Simulation summary

crystal  case  theory  remark  transition-state energy relative to the separated reactants [eV]  E_a from the adsorbed state [eV]
amorphous Si₃N₄ with surface densities of 4.3 NH₂ and 4.3 NH per nm²  reaction [C2H3O2]* + Ru(C6H6)(chd) → [C2H3O2]Ru(C6H6)* + chd (Ru(C6H6)(chd) = (benzene)(1,3-cyclohexadiene)ruthenium) at a full inhibitor layer of acetic acid (bound by AcOH + NH2* → C2H3O2* + NH3; 4.3 per nm²), 1.16 nm² periodic slab model  HSE06-D3(BJ)//r2SCAN+rVV10  not checked against measurements; from a constrained structure, not a true saddle; its edge-sharing tetrahedra may be unusually reactive; one patch of a glass that a learned potential made; the slab has a lower form; the true top may be higher  2.80  3.65